Calculated properties

With r2SCAN meta-GGA, we obtain for B1 Rh3 Si1 in P2_1/m a permittivity at 633 nm (ε1) of 1.7 and a permittivity at 633 nm (ε2) of 17.
With r2SCAN meta-GGA, we obtain for Au5 Ge1 Mg1 in P4/mmm a permittivity at 633 nm (ε1) of -15 and a permittivity at 633 nm (ε2) of 11.
Calculations on Mg14 Ni1 Zr1 in P-6m2 with r2SCAN meta-GGA yield a permittivity at 633 nm (ε1) of -19 and a permittivity at 633 nm (ε2) of 21.
Calculations on ScTa5C5 in C2/m with r2SCAN meta-GGA yield a permittivity at 633 nm (ε1) of 6.9 and a permittivity at 633 nm (ε2) of 16.
Calculations on Ti2RhIr5 in Amm2 with r2SCAN meta-GGA yield a permittivity at 633 nm (ε1) of 16 and a permittivity at 633 nm (ε2) of 34.
With r2SCAN meta-GGA, we obtain for MgNb2Co2 in P4/mbm a permittivity at 633 nm (ε1) of 8.2 and a permittivity at 633 nm (ε2) of 28.
With r2SCAN meta-GGA, we obtain for Ru3 Ta1 Zr2 in Cmmm a permittivity at 633 nm (ε1) of 8.7 and a permittivity at 633 nm (ε2) of 22.
Calculations on Ge4 Ir2 La1 Sr1 in Amm2 with r2SCAN meta-GGA yield a permittivity at 633 nm (ε1) of -2.6 and a permittivity at 633 nm (ε2) of 15.